First-principles data

[r2SCAN] Hf2TaInC2 [P63/mmc]: σ_abs/V for a small spherical nanoparticle in water at λ = 400–700 nm = 14 μm²/μm³, σ_abs/V for a small spherical nanoparticle in water at λ = 700–1350 nm = 4.6 μm²/μm³
[r2SCAN] CoPt7 [Fm-3m]: σ_abs/V for a small spherical nanoparticle in water at λ = 400–700 nm = 12 μm²/μm³, σ_abs/V for a small spherical nanoparticle in water at λ = 700–1350 nm = 2.4 μm²/μm³
[r2SCAN] AgZnSb [Aem2]: σ_abs/V for a small spherical nanoparticle in water at λ = 400–700 nm = 8.4 μm²/μm³, σ_abs/V for a small spherical nanoparticle in water at λ = 700–1350 nm = 1.9 μm²/μm³
[r2SCAN] YMgPdGa [F-43m]: σ_abs/V for a small spherical nanoparticle in water at λ = 400–700 nm = 22 μm²/μm³, σ_abs/V for a small spherical nanoparticle in water at λ = 700–1350 nm = 5.8 μm²/μm³
[r2SCAN] CaV2Ir2 [I4/mmm]: σ_abs/V for a small spherical nanoparticle in water at λ = 400–700 nm = 14 μm²/μm³, σ_abs/V for a small spherical nanoparticle in water at λ = 700–1350 nm = 5.8 μm²/μm³
[r2SCAN] YScAg [I4mm]: σ_abs/V for a small spherical nanoparticle in water at λ = 400–700 nm = 24 μm²/μm³, σ_abs/V for a small spherical nanoparticle in water at λ = 700–1350 nm = 7.7 μm²/μm³
[r2SCAN] Ti2NbGa3 [Cmmm]: σ_abs/V for a small spherical nanoparticle in water at λ = 400–700 nm = 15 μm²/μm³, σ_abs/V for a small spherical nanoparticle in water at λ = 700–1350 nm = 6.3 μm²/μm³
[r2SCAN] LaRhCuGa2 [I-4m2]: σ_abs/V for a small spherical nanoparticle in water at λ = 400–700 nm = 24 μm²/μm³, σ_abs/V for a small spherical nanoparticle in water at λ = 700–1350 nm = 6.3 μm²/μm³
[r2SCAN] Ba2Pd6InSb [R-3m]: σ_abs/V for a small spherical nanoparticle in water at λ = 400–700 nm = 23 μm²/μm³, σ_abs/V for a small spherical nanoparticle in water at λ = 700–1350 nm = 5.7 μm²/μm³
[r2SCAN] W2Rh [I4/mmm]: σ_abs/V for a small spherical nanoparticle in water at λ = 400–700 nm = 8.4 μm²/μm³, σ_abs/V for a small spherical nanoparticle in water at λ = 700–1350 nm = 2.9 μm²/μm³
[r2SCAN] Ba2ZnSi [Amm2]: σ_abs/V for a small spherical nanoparticle in water at λ = 400–700 nm = 18 μm²/μm³, σ_abs/V for a small spherical nanoparticle in water at λ = 700–1350 nm = 7.3 μm²/μm³
[r2SCAN] Ba3Au4In4 [Immm]: σ_abs/V for a small spherical nanoparticle in water at λ = 400–700 nm = 32 μm²/μm³, σ_abs/V for a small spherical nanoparticle in water at λ = 700–1350 nm = 5.9 μm²/μm³
[r2SCAN] GdPdCd [P-62m]: σ_abs/V for a small spherical nanoparticle in water at λ = 400–700 nm = 22 μm²/μm³, σ_abs/V for a small spherical nanoparticle in water at λ = 700–1350 nm = 6.4 μm²/μm³
[r2SCAN] CuAuSi [F-43m]: σ_abs/V for a small spherical nanoparticle in water at λ = 400–700 nm = 36 μm²/μm³, σ_abs/V for a small spherical nanoparticle in water at λ = 700–1350 nm = 0.73 μm²/μm³
[r2SCAN+rVV10] Ba2LaYSe4 [P2/m]: σ_abs/V for a small spherical nanoparticle in water at λ = 400–700 nm = 7.4 μm²/μm³, σ_abs/V for a small spherical nanoparticle in water at λ = 700–1350 nm = 33 μm²/μm³
[r2SCAN] Ca8ZnGa2 [C2/m]: σ_abs/V for a small spherical nanoparticle in water at λ = 400–700 nm = 30 μm²/μm³, σ_abs/V for a small spherical nanoparticle in water at λ = 700–1350 nm = 6.3 μm²/μm³
[r2SCAN] CaAuIn2 [Cmcm]: σ_abs/V for a small spherical nanoparticle in water at λ = 400–700 nm = 13 μm²/μm³, σ_abs/V for a small spherical nanoparticle in water at λ = 700–1350 nm = 5.6 μm²/μm³
[r2SCAN] CeBeH5 [Imm2]: σ_abs/V for a small spherical nanoparticle in water at λ = 400–700 nm = 6.2 μm²/μm³, σ_abs/V for a small spherical nanoparticle in water at λ = 700–1350 nm = 4.3 μm²/μm³
[r2SCAN] Cu4Ag3 [C2/m]: σ_abs/V for a small spherical nanoparticle in water at λ = 400–700 nm = 30 μm²/μm³, σ_abs/V for a small spherical nanoparticle in water at λ = 700–1350 nm = 0.96 μm²/μm³
[r2SCAN] Mg5CuZn4 [P4/mmm]: σ_abs/V for a small spherical nanoparticle in water at λ = 400–700 nm = 8.0 μm²/μm³, σ_abs/V for a small spherical nanoparticle in water at λ = 700–1350 nm = 1.2 μm²/μm³
[r2SCAN] Y2PdAl [P4/mmm]: σ_abs/V for a small spherical nanoparticle in water at λ = 400–700 nm = 19 μm²/μm³, σ_abs/V for a small spherical nanoparticle in water at λ = 700–1350 nm = 6.0 μm²/μm³
[r2SCAN] LaPt2Cu3 [Cmmm]: σ_abs/V for a small spherical nanoparticle in water at λ = 400–700 nm = 16 μm²/μm³, σ_abs/V for a small spherical nanoparticle in water at λ = 700–1350 nm = 4.3 μm²/μm³
[r2SCAN] La4PdN [C2/c]: σ_abs/V for a small spherical nanoparticle in water at λ = 400–700 nm = 28 μm²/μm³, σ_abs/V for a small spherical nanoparticle in water at λ = 700–1350 nm = 6.0 μm²/μm³
[r2SCAN] LaY2P3 [P-3m1]: σ_abs/V for a small spherical nanoparticle in water at λ = 400–700 nm = 11 μm²/μm³, σ_abs/V for a small spherical nanoparticle in water at λ = 700–1350 nm = 4.4 μm²/μm³